collision-limit rate theory on ωB97M-V//ωB97X-D3(BJ) gives the gas-phase abstraction reaction of Br atoms with SiH(CH3)3 to give Si(CH3)3 and HBr (remark: no saddle was found, and the real rate may be far lower) a log10 per-collision reaction probability (upper bound, 100 °C, high-pressure limit) of -4.3, a log10 per-collision reaction probability (upper bound, 200 °C, high-pressure limit) of -3.1, a log10 per-collision reaction probability (upper bound, 300 °C, high-pressure limit) of -2.3 and a log10 per-collision reaction probability (upper bound, 400 °C, high-pressure limit) of -1.7.

collision-limit rate theory on ωB97M-V//ωB97X-D3(BJ) predicts that the gas-phase ligand exchange ZrH3Cl + AlH3 → ZrH4 + AlH2Cl (remark: not checked against measurements; no saddle was found, and the real rate may be far lower; the pair may be trapped as a complex) has a log10 per-collision reaction probability (upper bound, 100 °C, high-pressure limit) of -8.4, a log10 per-collision reaction probability (upper bound, 200 °C, high-pressure limit) of -6.7, a log10 per-collision reaction probability (upper bound, 300 °C, high-pressure limit) of -5.5 and a log10 per-collision reaction probability (upper bound, 400 °C, high-pressure limit) of -4.7.

collision-limit rate theory on ωB97M-V//ωB97X-D3(BJ) predicts that the gas-phase abstraction Al(CH3CH(CH3)O)(CH3)2 + Br -> Al(CH3C(CH3)O)(CH3)2 + HBr (remark: no saddle was found, and the real rate may be far lower; the pair may be trapped as a complex) has a log10 per-collision reaction probability (upper bound, 100 °C, high-pressure limit) of -2.3, a log10 per-collision reaction probability (upper bound, 200 °C, high-pressure limit) of -1.4, a log10 per-collision reaction probability (upper bound, 300 °C, high-pressure limit) of -0.9 and a log10 per-collision reaction probability (upper bound, 400 °C, high-pressure limit) of -0.6.

collision-limit rate theory on ωB97M-V//ωB97X-D3(BJ) gives the reaction of Hf(NH2)2Cl2 with NH3 to form Hf(NH2)3Cl and HCl in the gas phase (remark: this method missed its lab check on rates; no saddle was found, and the real rate may be far lower) a log10 per-collision reaction probability (upper bound, 100 °C, high-pressure limit) of -13.3, a log10 per-collision reaction probability (upper bound, 200 °C, high-pressure limit) of -10.5, a log10 per-collision reaction probability (upper bound, 300 °C, high-pressure limit) of -8.7 and a log10 per-collision reaction probability (upper bound, 400 °C, high-pressure limit) of -7.4.

collision-limit rate theory on ωB97M-V//ωB97X-D3(BJ) gives the ligand redistribution Al(C2H5)2F(g) + Zn(C2H5)2(g) → Al(C2H5)3(g) + Zn(C2H5)F(g) (remark: not checked against measurements; no saddle was found, and the real rate may be far lower) a log10 per-collision reaction probability (upper bound, 100 °C, high-pressure limit) of -12.8, a log10 per-collision reaction probability (upper bound, 200 °C, high-pressure limit) of -10.2, a log10 per-collision reaction probability (upper bound, 300 °C, high-pressure limit) of -8.5 and a log10 per-collision reaction probability (upper bound, 400 °C, high-pressure limit) of -7.4.

collision-limit rate theory on ωB97M-V//ωB97X-D3(BJ) predicts that the ligand redistribution WBr5(g) + AlCl3(g) → WBr4Cl(g) + AlBrCl2(g) (remark: not checked against measurements; no saddle was found, and the real rate may be far lower; strong spin-orbit coupling is left out) has a log10 per-collision reaction probability (upper bound, 100 °C, high-pressure limit) of -0.1, a log10 per-collision reaction probability (upper bound, 200 °C, high-pressure limit) of -0.1, a log10 per-collision reaction probability (upper bound, 300 °C, high-pressure limit) of -0.1 and a log10 per-collision reaction probability (upper bound, 400 °C, high-pressure limit) of -0.1.